First-principles data

reactant complex of the gas-phase ligand exchange MoHCp(CO)3 + AlCl3 → MoCpCl(CO)3 + AlHCl2, spin multiplicity 1 / ωB97X-D3(BJ) / Al-H distance (bond that the reaction forms): 1.74 Å / Al-H Mayer bond order (bond that the reaction forms): 0.30